Crystal & Space group & Case & Method & Remark & Result \\
\hline
FeSi-type MnSi(001) surface & - & 9.0 Å thick layer & GGA-PBE & - & WF 4.24 eV \\
TiNbGe$_4$ & F222 & - & GGA-PBE & without LO-TO splitting & highest optical phonon frequency at Γ 278 cm^-1 \\
Mo2SeS3 & Cm & sheet, 1 layer & vdW-DF-C09 & - & electron affinity (EA) 4.22 eV \\
α-TeI & P$\bar{1}$ & two-dimensional (2D) nanosheet, 2-layer & PBE+D3(BJ) & - & electron affinity (EA) 4.68 eV \\
InAlPAs & Pmm2 & - & GGA-PBEsol & - & volume 24.0 Å³ per atom \\
GeSb$_2$S$_4$ & - & two-dimensional (2D) nanosheet & rev-vdW-DF2 & doubtful & electron affinity (EA) 6.10 eV \\
Ga$_2$AlSb$_3$ & P3m1 & - & PET-OMat-S+D3(BJ) (machine-learned potential) & - & volume 28.9 Å³ per atom \\
FeBiI(100) surface & Pmn2$_1$ & 7.5 Å thick layer & GGA-PBEsol & - & WF 4.18 eV \\
kesterite-type Cu$_2$ZnGeSe$_4$ & - & neutral interstitial Se, relative to the pure elements, supercell of 32 atoms & DFT-LDA & - & energy of formation 2.35 eV \\
Li$_6$VBr$_2$Cl$_6$ & Fm$\bar{3}$m & - & GGA-PBEsol & doubtful: it includes the strain energy of another functional's geometry & E$_{form}$ -1.68 eV per atom \\
Mo$_3$Se$_2$STe$_3$ & - & two-dimensional (2D) nanosheet & GGA-PBEsol & - & hole eff. mass (directional harmonic avg.) 1.612 mₑ \\
B2 CoAl & Pm-3m & (110) surface, 6.0 Å film & EAM (force field) & - & surface energy 1.38 J m-2 \\